DFT results

Calculations on the (101) surface of tetragonal RuNiSi4 in P4/mmm (9.6 Å film) with MACE-MPA-0 (machine-learned potential) yield a surface energy σ of 1.15 J/m2. Calculations on the (11-20) surface of trigonal BeCdZnSe3 in P3m1 (4.0 Å film) with PBEsol+D3(BJ) (remark: doubtful: it includes the strain energy of another functional's geometry) yield a surface energy σ of 0.49 J/m2. With rSCAN, we obtain for the (110) surface of CaB6 in Pm-3m (5.9 Å film) (remark: doubtful: it includes the strain energy of another functional's geometry) a surface energy σ of 3.06 J/m2. With EAM (force field), we obtain for the (110) surface of tetragonal Fe2CoNi2 in I4/mmm (5.2 Å film) a surface energy σ of 1.79 J/m2. Calculations on the (001) surface of orthorhombic NbPS in Immm (6.0 Å film) with DFT-LDA (remark: doubtful: it includes the strain energy of another functional's geometry) yield a surface energy σ of 1.73 J/m2. Calculations on the (11-20) surface of hexagonal SrAgAs in P6_3/mmc (8.9 Å film) with DFT-LDA yield a surface energy σ of 1.02 J/m2. Calculations on the (10-10) surface of rhombohedral ZnGeN2 in R-3m (4.3 Å film) with DFT-LDA (remark: doubtful: it includes the strain energy of another functional's geometry) yield a surface energy σ of 2.09 J/m2. Calculations on the (11-20) surface of ferroelectric LiNbO3 (5.1 Å film) with GGA-PBE (remark: doubtful: it includes the strain energy of another functional's geometry) yield a surface energy σ of 0.76 J/m2. With PET-MAD-S 1.6 (machine-learned potential), we obtain for the (100) surface of monoclinic TaReSi4 in C2/m (15.8 Å film) a surface energy σ of 1.71 J/m2. With MACE-MPA-0 (machine-learned potential), we obtain for the (100) surface of monoclinic MgCd2Zn3O6 in C2 (15.2 Å film) a surface energy σ of 0.79 J/m2. Calculations on the (110) surface of half-Heusler MgCuBi in F-43m (9.0 Å film) with PET-MAD-S 1.6 (machine-learned potential) yield a surface energy σ of 0.72 J/m2. With PET-MAD-S 1.6 (machine-learned potential), we obtain for the (100) surface of monoclinic YSc5N6 in C2/m (20.6 Å film) a surface energy σ of 1.60 J/m2.